ScZr5Rh6 [Cmmm] was studied in r2SCAN meta-GGA, where its formation enthalpy equals -0.85 eV per atom. Within HSE06 hybrid DFT, CrZrCN [R3m] (remark: not the ground state; doubtful: it includes the strain energy of another functional's geometry) is found to have a formation enthalpy of -0.81 eV per atom. Within PET-OMAD-S (machine-learned potential), ordered In0.6Ga0.4P [I-4m2] is found to have a formation enthalpy of -0.26 eV per atom. Within r2SCAN+D3(BJ), ordered HgSe0.2Te0.8 [I-4] is found to have a formation enthalpy of -0.18 eV per atom.